Computed values

crystal; space group; system; functional; remark; substitution energy E_sub [eV]
rock-salt NbC; Fm-3m; substitutional Ba impurity at the Nb site, 1 in 16; GGA-PBEsol; doubtful: two programs disagree under PBEsol; 8.67
V2AlC MAX phase; P6_3/mmc; substitutional Bi impurity at the vanadium site, 1 in 16; vdW-DF; doubtful: it includes the strain energy of another functional's geometry; 6.38
cubic Ca6Sn2NS; Fm-3m; substitutional Al impurity at the Sn site, 1 in 8; MS-B86bl; doubtful: it includes the strain energy of another functional's geometry; 1.78
tetragonal V2MoAl; P4_2/mmc; substitutional Re impurity at the Mo site, 1 in 8; GGA-PBEsol; -; -0.55
tetragonal AgCd2AlO4; I-42m; substitutional Zn impurity at the Cd site, 1 in 8; vdW-DF-cx; doubtful: it includes the strain energy of another functional's geometry; -0.96
CdAs2; I4122; Ir substituting for Cd, 1 in 8; MACE-MPA-0 (machine-learned potential); -; 1.09
tetragonal Zr3SiO8; I-42m; substitutional N impurity at the O site (4-fold site), 1 in 32; r²SCAN; -; 5.34
TiW6; R-3m; Ta substituting for Ti, 1 in 4; r²SCAN; doubtful; 0.08
GdTaO4; P2/c; Sn substituting for Ta, 1 in 4; PET-OMat-S (machine-learned potential); -; 6.15
Ta2Ni3Zn; P63/mmc; Mo substituting for Ta, 1 in 12; GGA-PBEsol; -; 0.39
rhombohedral IrNiGe2Si2; R-3m; substitutional Bi impurity at the Ge site, 1 in 8; TM; doubtful: it includes the strain energy of another functional's geometry; 1.72
1T-TiS2; -; substitutional Y impurity at the Ti site, 1 in 9; SevenNet-l3i5+D3(BJ) (machine-learned potential); -; 0.10